CdCl2-type Cl2Co, sheet, layer count 4
functional: r2SCAN+rVV10
ionization potential: 6.87 eV

ordered Sb2Se1.5Te1.5 (Pm, monoclinic), sheet, 1-layer
functional: r2SCAN+D3(BJ)
remark: doubtful
ionization potential: 5.62 eV

BN, (110) film, t ≈ 9 Å, outermost B atoms replaced with Al
functional: HSE06@PBE
ionization potential: 3.78 eV

GeSiO4 (Pmn21), (100) surface, 8.4 Å film
functional: HSE06@PBE
ionization potential: 8.29 eV